nitrogen vacancy near the interface of silicon (111) with Si3N4 (2.4 Å into the amorphous Si3N4 from interface 1, at a site bonded to 3 Si) was studied in HISS (remark: one site in one model; one charge is only metastable; the defect moves or rebonds away from this site; the same calculation in HSE06 missed its lab check), where its Fermi energy relative to the Si VBM at which charge states +1 and -1 are equally stable equals 1.43 eV and its Fermi energy relative to the Si VBM at which charge states 0 and -1 are equally stable equals -0.03 eV.
Within TASK, interstitial carbon near the Si(001)/SiO2 interface (model 2) (1.3 Å into the Si from interface 1, bonded to 3 Si at charge +1, bonded to 3 Si at charge -2) (remark: one site in one model; one charge is only metastable; its rebonding leaves an atom further out short of a bond; the same calculation in HSE06 missed its lab check) is found to have a Fermi energy relative to the Si VBM at which charge states -1 and -2 are equally stable of 1.33 eV.